Formula & Symmetry & System & Theory & Remark & Result & experiment \\
\hline
Ga₂SeTe & R3m & sheet, 3 layers & PBE+D3(BJ) & - & mean distance to the nearest neighbour 2.518 Å; height between the outermost atoms 21.18 Å; mean spacing of the layers 8.135 Å & - \\
Hf₂N₃Nb & P3̄m1 & Sb replacing Nb (Sb_Nb), 1 in 4 & PET-OMAD-S (machine-learned potential) & - & substitution energy 5.61 eV & - \\
CMo₂N₄SiTa₄ & Imm2 & - & revTPSS & doubtful: it includes the strain energy of another functional's geometry & energy of mixing from Ta2MoCN2 and Ta2MoSiN2 in the Amm2 structure 161.3 meV/atom & - \\
wurtzite GaSb & P63mc & (11-20) surface, 6.6 Å film & DFT-PBE & - & mean distance to the nearest neighbour 2.672 Å; distance between the film's outermost nuclei 4.854 Å; shortest distance between two atoms 2.654 Å & - \\
BiF₅ & I4/m & - & HSEsol & - & theoretical gap between filled and empty levels 3.885 eV & - \\
CsO₂ & I4/mmm & F replacing O (F_O), under -2% of biaxial strain in the (001) plane, 1 in 16 & DFT-r2SCAN & - & density of states within about 0.4 eV of the Fermi level 1.312 states/eV per atom & - \\
Sb₂Te₃ & R3̄m & sheet, 2 layers & DFT-HSE06 & - & theoretical band gap 0.60 eV & bulk Sb2Te3 (R-3m): band gap 0.3 eV (300 K) \\
β-N₄Sn₃ & - & - & DFT-PBEsol & - & lattice constant a 8.814 Å; lattice constant c 3.429 Å; density 5.933 g/cm³; mean distance to the nearest neighbour 2.026 Å; shortest distance between two atoms 2.021 Å & N4Sn3 (γ, spinel, Fd-3m): density 7.42 g/cm³ \\
HfSSe & P2₁/m & sheet, 1 layer & DFT-r2SCAN & - & ionization energy 6.10 eV & - \\
Ga₂InO₆Sc & R3 & Zn replacing Ga (Zn_Ga) (site 2 of 2), 25% Zn & DFT-PBEsol & - & net spin moment of the cell 1 μB; largest spin moment on one atom 0.113 μB & - \\
monoclinic ZrO2 & P21/c & (010) surface, 7.8 Å film & DFT (LDA) & doubtful: it includes the strain energy of another functional's geometry & surface energy 2.73 J/m2 & ZrO2 (monoclinic, P21/c): mean surface energy 2.9 J/m² (surface enthalpy, hydrated surface, averaged over facets, calorimetry on nanoparticles) \\
Pt₃Se₅Te & Cm & neutral missing Se atom (v_Se) (site 4 of 5), 27-atom cell & PBE+D3(BJ) & - & mean outward shift of the defect site's first shell of neighbours -0.006 Å; largest shift of a host atom 0.069 Å & - \\
Bi₂OSr₄(100) slab & I4/mmm & 12.6 Å film & DFT-PBEsol & doubtful: it includes the strain energy of another functional's geometry & surface energy 0.88 J/m2 & - \\
Ge₂NiPd(010) slab & P2₁/m & 3.5 Å film & rev-vdW-DF2 & - & theoretical band gap 0.00 eV & - \\
Ge5Sn2C5 & Pm & - & DFT-r2SCAN & - & volume 15.8 Å³/atom & - \\
WC-type NNb & P6̄m2 & Ta replacing Nb (Ta_Nb), 1 in 18 & PET-MAD-S 1.6 (machine-learned potential) & - & substitution energy -0.03 eV & - \\
BaO₆Ru₂Sr & Amm2 & - & DFT (LDA) & - & density of states within about 0.4 eV of the Fermi level 0.613 states/eV per atom & - \\
S₂SeSnTeW & P3m1 & - & vdW-DF-cx & - & density of states within about 0.4 eV of the Fermi level 0.244 states/eV per atom & - \\
hexagonal Rb3Sb & P63/mmc & Se substituting for Sb, 1 in 6 & DFT-PBEsol & doubtful: the moment doesn't fit the electron count, so bands are partly filled on this k-mesh & net spin moment of the cell 0.636 μB; largest spin moment on one atom 0.012 μB & - \\
Bi₂S₃ & R3̄m & - & r2SCAN+D3(BJ) & - & lattice constant a 4.014 Å; lattice constant c 28.04 Å & - \\
nickeline (AsNi) & - & (112̄0) surface plane, 7.3 Å film & vdW-DF-cx & doubtful: it includes the strain energy of another functional's geometry & surface energy 1.28 J/m2 & - \\
AlGa₂In₉Se₁₂ & P31m & - & PBE+D3(BJ) & - & density 5.307 g/cm³; mean distance to the nearest neighbour 2.604 Å; lattice constant a 6.843 Å; lattice constant c 16.57 Å; mean distance from Ga to its 4 nearest neighbours 2.570 Å; mean distance from Al to its 4 nearest neighbours 2.527 Å & - \\
1T-SSeSn & - & sheet, 3 layers & DFT (LDA) & - & cleavage energy 0.19 J/m2 & - \\
P₂Sr₂Zn & C2/c & Si replacing P (Si_P), 1 in 12 & DFT-PBE & - & lattice constant a 9.026 Å; lattice constant b 12.57 Å; lattice constant c 6.245 Å; mean distance from the doped site to its 2 nearest neighbours 2.496 Å; change in volume per atom 0.832 % & - \\